DFT results

HSE06 gives a silver substitutional on tungsten in strontium tungstate [C2/c] (on 1 of 4 sublattice sites) (remark: doubtful: two programs disagree under PBEsol) a substitution energy of 14.90 eV.
r²SCAN predicts that a (110)-oriented PZO surface [P2$_1$/c] (8.7 Å slab) has an ionisation energy of 5.11 eV.
r²SCAN+D3(BJ)-ATM+SOC gives LuTeH [P$\bar{6}$m2] a ΔE$_f$ of -1.22 eV atom⁻¹.
PBEsol gives the neutral tantalum vacancy in a sheet of NaTaOCl$_4$ (28-atom simulation cell) a calculated maximum gap around the Fermi energy of 2.557 eV and a calculated gap between the highest occupied and lowest unoccupied levels of 0.000 eV.
r²SCAN predicts that substitutional In on the Si site (8-fold site) in Fe5USi3 [P4/mmm] (1-in-12 replacement) (remark: doubtful: it includes the strain energy of another functional's geometry) has a substitution energy of 2.25 eV.
r²SCAN gives a zinc substitutional on silicon in Ca$_4$Al$_3$Si [Pmm2] (on 1 of 4 sublattice sites) a density of states within about 0.4 eV of the Fermi energy of 0.536 states/eV per atom.
r²SCAN+SOC gives a scandium substitutional on yttrium (10-fold site) in Y$_3$Pd$_2$ [R$\bar{3}$] (on 1 of 18 sublattice sites) a density of states within about 0.4 eV of the Fermi energy of 0.947 states/eV per atom.
HSE06 predicts that a (010)-oriented Ta$_2$Ni$_5$ surface [Ibam] (10.9 Å slab) has a density of states within about 0.2 eV of the Fermi energy of 0.518 states/eV per atom.
HSE12 predicts that a silicon substitutional on boron (site 2 of 2) in Ba$_5$B$_4$O$_{10}$F$_2$ [C2/c] (on 1 of 8 sublattice sites) has a calculated maximum gap around the Fermi energy of 3.061 eV, a calculated gap between the highest occupied and lowest unoccupied levels of 3.061 eV, a cell spin magnetic moment of 1 μB and a largest local magnetic moment (spin contribution) of 0.087 μB.
optB86b-vdW predicts that a neutral germanium interstitial in GeNb$_2$SiSb$_2$ [P$\bar{4}$m2] (vs. pure elements, 24 atoms/cell) (remark: doubtful: it includes the strain energy of another functional's geometry) has an E$_{form}$ of 5.22 eV.
BLYP predicts that a (010)-oriented ZrTaC$_2$ surface [Pmmn] (4.6 Å slab) (remark: doubtful: it includes the strain energy of another functional's geometry) has a γ$_{surf}$ of 1.25 J m⁻².
r²SCAN predicts that the (11-20) surface of Co3PtNi2 [P3m1] (7.7 Å film) has a magnetic moment of 1.27 μB per atom.
r²SCAN predicts that a rhodium substitutional on germanium in L12 Ni$_3$Ge (on 1 of 8 sublattice sites) has a substitution energy of 2.03 eV.
BEEF-vdW predicts that In$_6$Ga$_6$PN$_9$As$_2$ [P3m1] (middle pair) (remark: doubtful: it includes the strain energy of another functional's geometry) has a pair association energy (negative favors association) of -0.320 eV.
MGGAC gives a (110)-oriented YSc$_2$Ir$_3$ surface [P4/mmm] (9.1 Å slab) a density of states within about 0.2 eV of the Fermi energy of 0.521 states/eV per atom.
r²SCAN gives the neutral calcium vacancy in Ca$_2$Rh [I4/mcm] (24-atom simulation cell) an average outward movement of the atoms coordinating the defect site of 0.099 angstrom and a largest host-atom relaxation distance of 0.522 angstrom.
rMS-RPBEl predicts that a (10$\bar{1}$0)-oriented TaIrRh surface [P6$_3$/mmc] (11.4 Å slab) has a vacuum work function of 3.78 eV.
DD-r²SCANH gives RbCdSbBr5Cl [P1, No. 1] a calculated band-gap energy of 4.84 eV.
PBEsol gives a calcium substitutional on strontium in SrMg$_{11}$Pt [C2/m] (on 1 of 4 sublattice sites) a substitution energy of 0.13 eV.
r²SCAN gives a (001)-oriented rutile vanadium dioxide surface [P4$_2$/mnm] (7.0 Å slab) (remark: doubtful) a magnetic moment of 0.20 μB per atom.
r²SCAN+D3(BJ)-ATM predicts that the (0001) surface of CaMg3Cu3 [P63/m] (4.2 Å film) has a vacuum work function of 2.83 eV.
HSEsol predicts that Lu substituting for La in LiLaSn2 [Cmcm] (25% Lu) (remark: doubtful: the cells may differ in a second way, such as a distortion that only some of them made, so their differences needn't come from the stated change) has a density of states within about 0.4 eV of the Fermi energy of 0.211 states/eV per atom.
BEEF-vdW gives Ag$_5$In$_3$ [Cmmm] a density of states within about 0.4 eV of the Fermi energy of 0.318 states/eV per atom.
r²SCAN predicts that Pb substituting for Sn in Zr6IrSn2 [P-62m] (1 in 6) has a substitution energy of 0.64 eV.
PBEsol predicts that the (11-20) surface of Sn2AsTe [R-3m] (4.2 Å film) has a γ$_{surf}$ of 0.31 J m⁻².
HSE06 predicts that a zinc substitutional on aluminum (next to 4 Sb) in In$_4$Al$_3$As$_2$Sb$_5$ [Cm] (on 1 of 9 sublattice sites) has a substitution energy of 0.78 eV.
SOGGA gives a (10$\bar{1}$1)-oriented NiAu$_4$Sn$_{10}$ surface [R$\bar{3}$m] (7.9 Å slab) a vacuum work function of 4.29 eV.
r²SCAN gives Ga$_7$P$_3$As$_2$Sb$_2$ [P1] a unit-cell edge length a of 4.036 angstrom, a lattice constant b of 9.017 angstrom and a unit-cell edge length c of 9.880 angstrom.
r²SCAN predicts that N substituting for Se (site 4 of 4) in Pb5Sn2Se7 [C2/m] (1 in 14) has a unit-cell edge length a of 7.396 angstrom, a lattice constant b of 30.67 angstrom, a unit-cell edge length c of 4.236 angstrom, a ⟨d$_{NN}$⟩ (dopant site, 6-fold coordination) of 2.740 angstrom and a lattice volume change on a per-atom basis of -2.598 %.
r²SCAN+D3(BJ)-ATM predicts that a (11$\bar{2}$0)-oriented InGa$_4$PAs$_4$ surface [R3m] (6.0 Å slab) (remark: doubtful: it includes the strain energy of another functional's geometry) has a γ$_{surf}$ of 0.82 J m⁻².
r²SCAN+SOC predicts that the neutral yttrium vacancy (site 1 of 2) in Y$_2$Cu$_2$GeSn [P3m1] (24-atom simulation cell) has a density of states within about 0.4 eV of the Fermi energy of 0.353 states/eV per atom.
TM gives an antimony substitutional on zinc (site 4 of 5) in MgHg$_2$Zn$_5$S$_8$ [P3m1] (on 1 of 15 sublattice sites) (remark: doubtful: it includes the strain energy of another functional's geometry) a substitution energy of 2.86 eV.